DFT (PBEsol) gives magnesium selenide (MgSe) [R3m] (remark: without LO-TO splitting) a highest optical phonon frequency at Γ of 307 cm^-1.